First-principles data

thermal ALD of PtSi on Si-terminated PtSi(011) (axes b < a < c) from Pt(MeCp)(CH3)3, then Si2H6, doses: 10 Pa for 2 s then 100 Pa for 10 s, with 5 s purges
functional: a mean-field microkinetic model on optB88-vdW//rev-vdW-DF2 (worse than guessing on published processes)
remark: this model missed its lab check; growth from the precursor alone may be false; the model has no sink for the precursor's carbon, so any that stays limits growth; saturation is unsure, as dense layers rebuild the surface; no growth of PtSi, with solid SiC favoured; that may be false, as this functional puts deposition too far uphill
net Pt growth per cycle at 100 °C: 0.00 atoms/nm²
net Si growth per cycle at 100 °C: 0.00 atoms/nm²
net Pt growth per cycle at 200 °C: 0.00 atoms/nm²
net Si growth per cycle at 200 °C: 0.00 atoms/nm²